First-principles data

| Crystal | Symmetry | Case | Theory | Remark | Result | measured |
|---|---|---|---|---|---|---|
| As1 Ba1 Ni2 P1 | P4mm, No. 99 | alternating spin-up and spin-down (100) planes | TPSS | doubtful: it includes the strain energy of another functional's geometry | E − E(FM start) 8.62 meV per Ni atom | - |
| GeSe2 | I-42d | - | PBE | - | cell volume per atom 30 Å³ per atom | - |
| Co2 Ir1 Ta1 | P4/mmm, No. 123 | under 15 GPa pressure | r2SCAN+rVV10 | - | DOS near E$_F$ (about ±0.2 eV) 0.586 states/eV per atom; mean Fermi velocity ⟨v$_F$⟩ 3.699 10⁵ m/s | - |
| Cu1 Ni1 | P$\bar{6}$m2, No. 187 | - | MACE-MPA-0 (machine-learned potential) | - | energy relative to the CuPt-type phase 10.63 meV/atom | - |
| Hf1 Si4 Ta3 | Pmmm, No. 47 | - | PBE | - | DOS near E$_F$ (about ±0.2 eV) 0.418 states/eV per atom | - |
| Ag1 Au1 Cl6 Cs1 K1 | F$\bar{4}$3m, No. 216 | - | PET-OMAD-S (machine-learned potential) | - | lowest zone-centre optic mode frequency (negative when imaginary) -122.0 1/cm | - |
| Bi1 S3 Sb1 | Cm, No. 8 | - | LDA | - | computed smallest direct gap 0.258 eV | - |
| Ru4Co | P-3m1 | - | PET-OMat-S (machine-learned potential) | - | modulus of rigidity (Hill average) 156.0 GPa; aggregate Young's modulus Y (VRH) 391.4 GPa; elastic stiffness constant C$_{11}$ 492.3 GPa; elastic stiffness constant C$_{12}$ 159.2 GPa; elastic stiffness constant C$_{13}$ 143.2 GPa; elastic stiffness constant C$_{33}$ 516.0 GPa | - |
| Mo1 Re1 S4 | Pm, No. 6 | - | LDA | - | DOS near E$_F$ (about ±0.2 eV) 0.469 states/eV per atom | - |
| K2NiO2 | I4/mmm | -3% biaxial strain in the (001) plane, other dimensions held | PBEsol | - | net magnetic moment μ 0.4 Bohr magnetons per atom | - |
| Bi6 Se5 Te1 | P3m1, No. 156 | biaxial ε$_∥$ = -1%, (0001) plane | PBE+D3(BJ) | - | elastic strain energy 1.459 meV/atom; mean biaxial stress (tension positive) -0.771 GPa | - |
| Pt1 S2 Se2 Zr1 | C2/m, No. 12 | - | PBE+D3(BJ) | - | cell volume per atom 21 Å³ per atom | - |
| HfO2 | Pca21 | - | PBEsol | - | lattice parameter along the a axis 5.205 Å; unit-cell edge length b 4.998 Å; lattice constant c 5.021 Å; density 10.70 g/cm3; average nearest-neighbor distance 2.054 Å; shortest Hf–neighbor distance in the first coordination shell 2.026 Å | HfO2 (phase not stated): density 10.1 g/cm³ |
| C5 Gd4 Ni2 Pt1 | C2/m, No. 12 | - | PBE+U | - | largest single-site spin moment (m$_{max}$) 6.930 μ_B | - |
| SnSiGe2 | R3m | - | PBEsol | - | cell volume per atom 25 Å³ per atom | - |
| BiSbSe2Te | R3m | - | optB88-vdW | - | computed bandgap 0.2 eV | BiSbSe2Te (phase not stated): band gap 0.3 eV (single crystal, approximate, bulk gap of topological insulator) |
| Al1 C4 Hf6 Si1 | P$\bar{6}$m2, No. 187 | - | PBE | - | DOS near E$_F$ (about ±0.4 eV) 0.261 states/eV per atom | - |
| η2-AlCu | C2/m, No. 12 | - | r2SCAN | - | DOS near E$_F$ (about ±0.2 eV) 0.185 states/eV per atom | - |
| Al1 Cu1 Li2 N2 | Pmn2$_1$, No. 31 | - | PET-MAD-S 1.6 (machine-learned potential) | - | heat of formation -0.6 eV/atom | - |
| Al1 S3 V1 | R32, No. 155 | - | PBEsol | - | heat of formation -1.0 eV/atom | - |
| LaYSc2O6 | P-3m1 | - | PBEsol | doubtful: it includes the strain energy of another functional's geometry | heat of formation -3.7 eV/atom | - |
| Sb2AsClI2 | Pmc21 | - | PBE+D3(BJ) | - | lattice parameter along the a axis 4.043 Å; unit-cell edge length b 10.52 Å; lattice constant c 8.712 Å; density 5.447 g/cm3; average nearest-neighbor distance 2.852 Å | - |
| wurtzite indium monoantimonide | P6$_3$mc, No. 186 | biaxial ε$_∥$ = +1.2%, (11$\bar{2}$0) plane | rSCAN | - | elastic strain energy 2.437 meV/atom; mean biaxial stress (tension positive) 0.935 GPa | - |
| Co1 Ni1 Ru1 Si6 | P3m1, No. 156 | under 4.5 GPa pressure | PBEsol | - | ΔV/V -2.367 % | - |